Calculations on Ba-substituted polar orthorhombic Hf0.5Zr0.5O2 with Ba on 3.12% of cation sites and 1.56% of the O sites vacant to compensate it ((111) epitaxial film, biaxial strain of -1%, alloy modelled by one Zr16Hf15BaO63 SQS, spatially uniform switching by oxygen transit through the metal planes, via Pbcm) with HSE06 on r2SCAN+rVV10 geometries yield a theoretical band gap Eg (at the transition state) of 5.16 eV. Calculations on rutile-structured TiO2 with Ti-site co-substitution of 2 Ga and 1 Mo per 16-f.u. supercell (lowest-energy arrangement identified, zero stress, space group Cm (No. 8)) with DFT (PBEsol) (remark: not checked against measurements) yield a theoretical band gap Eg of 1.69 eV. With r2SCAN+rVV10, we obtain for a (110)-oriented rock-salt MgO/ZnO superlattice (1 + 1 cation planes per period, cell relaxed to zero stress, P4/mmm) (remark: not checked against measurements) a theoretical band gap Eg of 2.34 eV. Calculations on monolayer PtS2 on a polar monolayer of CuGaP2Se6 (√3×√3 on 1×1 cells, rotated by 30°, the polar layer strained to fit, the polar layer's dipole away from PtS2, which lies on its side without the Cu) with optB86b-vdW (remark: not checked against measurements; the polarity is only the starting one, as the polar layer doesn't keep both) yield a theoretical band gap Eg of 0.67 eV. With HSE06 on r2SCAN+rVV10 geometries, we obtain for rock salt AlN with Sr on 4.17% of the cation sites and Ti on 4.17% of the cation sites (stress-free, one quasi-random Al44Sr2Ti2N48 cell) (remark: this method missed its lab check) a theoretical band gap Eg (counting any defect levels) of 2.81 eV. With DFT-LDA, we obtain for an antiparallel bilayer of CdI2-type ZnCl2 on GaS in AbbA BaC stacking (sites lettered from the bottom, anions in capitals, strained to a common lattice) (remark: not checked against measurements) a theoretical band gap Eg of 2.47 eV. With HSE06 on r2SCAN+rVV10 geometries, we obtain for rock salt-type GaN:Be,Ti (16.7% Be, 16.7% Ti, relative to all cations) (zero external stress, random alloy modelled by one Ga32Be8Ti8N48 SQS) (remark: this method missed its lab check) a theoretical band gap Eg (counting any defect levels) of 2.67 eV. Calculations on a bilayer of α-In2Se3-type Al2Se3 (fourfold side up) on α-In2Se3-type Al2Se3 (fourfold side down) in AbBcA CaBbC stacking (stacking sequence read from the bottom up, capital letters denote anions) with optB86b-vdW (remark: not checked against measurements) yield a theoretical band gap Eg of 1.56 eV. Calculations on rock salt Al0.67Sc0.33N with C on 2.08% of the anion sites and O on 2.08% of the anion sites (stress-free, one quasi-random Al32Sc16CN46O cell) with HSE06 on r2SCAN+rVV10 geometries (remark: this method missed its lab check) yield a theoretical band gap Eg (counting any defect levels) of 2.43 eV. With HSE06 on r2SCAN+rVV10 geometries, we obtain for ZB GaN containing 12.5% lithium and 25% silicon (cation basis) (zero external stress, random alloy modelled by one Ga30Si12Li6N48 SQS) (remark: this method missed its lab check) a theoretical band gap Eg (counting any defect levels) of 2.20 eV. Calculations on a rock-salt CaO supercell with 4 of its 16 Ca atoms replaced by Sr (one quasi-random cell, stress-free, space group Fmm2) with DFT (PBEsol) (remark: not checked against measurements) yield a theoretical band gap Eg of 3.34 eV. Calculations on perovskite SrTiO3 with 1 Bi for Sr and 1 Na for Sr in 8 formula units (lowest arrangement found, stress-free, space group P1) with DD-PBE0 on r2SCAN+rVV10 geometries (remark: not checked against measurements; functionals give different space groups) yield a theoretical band gap Eg of 3.50 eV. With HSE06 on r2SCAN+rVV10 geometries, we obtain for W/N co-substituted TiO2 (α-PbO2 type, 16 f.u., 1 W replacing Ti and 2 N replacing O) (lowest-energy config. found, stress σ = 0, s.g. C2) (remark: not checked against measurements; the α-PbO2-type cell's phonons weren't tested) a theoretical band gap Eg of 3.31 eV. With HSE06 on r2SCAN+rVV10 geometries, we obtain for w-Al0.67Sc0.33N with 4.17% of the anion sites occupied by C and 4.17% by O (zero pressure, single Al32Sc16C2N44O2 SQS realization, lowest switching path found with all atoms free to move independently, 48 f.u.) a theoretical band gap Eg (at the transition state) of 3.23 eV. Calculations on GaN in the flat-layer P6_3/mmc-type hexagonal structure (planarity imposed), with Ca on 8.33% and Zr on 8.33% of cation sites (epitaxially strained to the (0001) plane of the wurtzite phase at 0% biaxial strain, single Ga40Ca4Zr4N48 SQS) with DFT (PBEsol) (remark: the same calculation in HSE06 missed its lab check) yield a theoretical band gap Eg (counting any defect levels) of 1.49 eV. With HSE06 on r2SCAN+rVV10 geometries, we obtain for Cr-substituted polar orthorhombic Hf0.5Zr0.5O2 with Cr on 18.8% of cation sites and 4.69% of the O sites vacant to compensate it (zero external stress, random alloy modelled by one Hf13Zr13Cr6O61 SQS) (remark: not checked against measurements) a theoretical band gap Eg (counting any defect levels) of 3.89 eV. Calculations on polar orthorhombic (Pca21) HfO2 with Ba on 6.25% of the cation sites and W on 6.25% of the cation sites (at zero stress, one Hf28Ba2W2O64 SQS realization, spatially uniform switching, roles of polar and spacer layers exchanged) with HSE06 on r2SCAN+rVV10 geometries (remark: another path to the same state is lower) yield a theoretical band gap Eg (at the transition state) of 4.08 eV. With DFT (PBEsol), we obtain for anatase TiO2 with 4 Mg for Ti and 8 Sb for Ti in 12 formula units (lowest arrangement found, stress-free, space group Cm) (remark: not checked against measurements) a theoretical band gap Eg of 0.95 eV. Calculations on wurtzite AlN with Be on 25% of the cation sites and Ge on 25% of the cation sites (stress-free, one quasi-random Al24Be12Ge12N48 cell) with HSE06 on r2SCAN+rVV10 geometries (remark: this method missed its lab check) yield a theoretical band gap Eg (counting any defect levels) of 4.09 eV. Calculations on perovskite BaTiO3 with 1 Sc for Ti and 1 Nb for Ti in 8 formula units (lowest arrangement found, stress-free, space group Cm) with DD-PBE0 on r2SCAN+rVV10 geometries (remark: not checked against measurements) yield a theoretical band gap Eg of 3.54 eV. Calculations on GaN in the flat-layer P6_3/mmc-type hexagonal structure (planarity imposed), with Ca on 33.3% and Nb on 16.7% of cation sites (zero external stress, random alloy modelled by one Ga24Ca16Nb8N48 SQS) with DFT-LDA (remark: the same calculation in HSE06 missed its lab check) yield a theoretical band gap Eg (counting any defect levels) of 1.08 eV. Calculations on an α-In2Se3-type monolayer of Al2SeTe2 (Se-Al-Te-Al-Te from the bottom) (relaxed from a polar start, fourfold metal below and sixfold above) with r2SCAN+rVV10 (remark: not checked against measurements; another form is lower than the polar one) yield a theoretical band gap Eg of 0.54 eV. Calculations on t-ZrO2:Gd (P42/nmc) with 12.5% Gd on the cation sublattice and 3.12% charge-compensating V_O on the O sublattice (in-plane cell vectors of the polar phase's (001) plane scaled by +2% biaxial strain, own orientation of lowest energy, one special quasi-random Zr28Gd4O62 cell) with r2SCAN meta-GGA (remark: not checked against measurements; the tetragonal cell is distorted, and is tetragonal only on average; 4f levels left out) yield a theoretical band gap Eg (counting any defect levels) of 4.36 eV. Calculations on orthorhombic antipolar HfO2 (space group No. 61, Pbca) containing gadolinium on 6.25% of its cation sites and charge-balancing oxygen vacancies on 1.56% of its O sites (in-plane cell vectors of the polar phase's (111) plane scaled by -2% biaxial strain, own orientation of lowest energy, one special quasi-random Hf30Gd2O63 cell) with HSE06 on r2SCAN+rVV10 geometries (remark: not checked against measurements; 4f levels left out) yield a theoretical band gap Eg (counting any defect levels) of 5.57 eV. With optB86b-vdW, we obtain for a bilayer of HfSSe (S-Hf-Se from the bottom) on GaSe in AbbA CaB stacking (sites lettered from the bottom, anions in capitals, strained to a common lattice) (remark: not checked against measurements) a theoretical band gap Eg of 0.79 eV. With HSE06 hybrid DFT, we obtain for tetragonal (P42/nmc) Hf0.5Zr0.5O2 with Si on 3.12% of the cation sites and Ce on 3.12% of the cation sites (stress-free, one quasi-random Hf15Zr15SiCeO64 cell) (remark: not checked against measurements; the tetragonal cell is distorted, and is tetragonal only on average) a theoretical band gap Eg (counting any defect levels) of 4.20 eV. Calculations on (Mg, Nb) co-doped monoclinic HfO2 (P21/c) with 6.25% Mg and 12.5% Nb on the cation sites (zero external stress, random alloy modelled by one Hf26Nb4Mg2O64 SQS) with HSE06 hybrid DFT (remark: not checked against measurements) yield a theoretical band gap Eg (counting any defect levels) of 4.62 eV. With HSE06 on r2SCAN+rVV10 geometries, we obtain for non-polar orthorhombic (Pbcn) Hf0.5Zr0.5O2 with Mg on 6.25% of the cation sites and W on 6.25% of the cation sites (stress-free, one quasi-random Hf14Zr14Mg2W2O64 cell) (remark: not checked against measurements) a theoretical band gap Eg (counting any defect levels) of 4.33 eV. Calculations on polar orthorhombic (Pca21) ZrO2 with Ca on 6.25% of the cation sites and Nb on 12.5% of the cation sites (stress-free, one quasi-random Zr26Nb4Ca2O64 cell, lowest unconstrained path found for polarization reversal in 32 formula units) with HSE06 on r2SCAN+rVV10 geometries yield a theoretical band gap Eg (at the transition state) of 4.65 eV. Calculations on ZnS (wurtzite, P6_3mc) (at the equilibrium lattice parameters) with G0W0@r2SCAN on r2SCAN+rVV10 geometries (remark: the same calculation in HSE06 missed its lab check) yield a theoretical band gap Eg of 3.90 eV. With HSE06 on r2SCAN+rVV10 geometries, we obtain for P21/c ZrO2 co-doped with 3.12% Y and 3.12% Gd on the cation sublattice, charge-compensated by vacancies on 1.56% of O sites (zero external stress, random alloy modelled by one Zr30YGdO63 SQS) (remark: not checked against measurements; 4f levels left out) a theoretical band gap Eg (counting any defect levels) of 5.15 eV. With HSE06 on r2SCAN+rVV10 geometries, we obtain for wurtzite Al0.75Sc0.25N with Mg on 2.08% of the cation sites and Hf on 2.08% of the cation sites (stress-free, one quasi-random Al34Sc12HfMgN48 cell) (remark: this method missed its lab check) a theoretical band gap Eg (counting any defect levels) of 4.75 eV.